MoCrTi₄N₆ (space group C2/m), uniaxially strained by +3.6% along [100] / DFT (r2SCAN) / density of states within about 0.4 eV of the Fermi level: 0.368 states/eV per atom / spin polarisation near the Fermi level: -7.39 % / largest spin moment on one atom: 2.224 μB
Nb₂Ta₂HfC₅ (space group Cm), +1.6% equibiaxial strain in (001) / DFT (PBEsol) (remark: doubtful) / energy relative to the unstrained cell: 12.34 meV/atom
V₄CuO₁₁ (space group Cm) / PBE+U / magnetic moment: 0.06 μB/atom
WMoN2 (space group P-3m1), at 8 GPa / AM05 / volume: 9.6 Å³/atom
Zr₂HfO₆ (space group C2) / DFT (PBE) / density: 3.323 g/cm³ / mean distance to the nearest neighbour: 1.959 Å / lattice constant a: 10.74 Å / lattice constant b: 6.228 Å / lattice constant c: 6.825 Å / β of the conventional cell: 90.12 °
BiSbSe₃, two-dimensional structure / DFT (PBE) / electron affinity: 5.05 eV
MnCaLi₃P₃ (space group R3̄) / DFT (r2SCAN) (remark: doubtful: it includes the strain energy of another functional's geometry) / formation energy: -0.74 eV/atom
AlB₂N₂As (space group Cm) / rVV10 / lowest optical phonon at the zone centre (negative if imaginary): -76.93 cm⁻¹
Sn₆CuPd₅ (space group P3̄m1) / DFT (PBE) / formation energy: -0.42 eV/atom
TiZrPb₂O₆ (space group P4/mmm) / DFT (PBEsol) / volume: 13.2 Å³/atom
IrSi (space group Pm3̄m), at the lattice parameters of CoSi / PW91 (remark: without LO-TO splitting) / highest zone-center phonon: 355 cm-1
Hg₃AsSe₄I (space group P6₃mc), external pressure of 3 GPa / RPBE (remark: doubtful: the k-points may have missed a band edge, or a crossing of bands) / electron effective mass: 0.18 m_e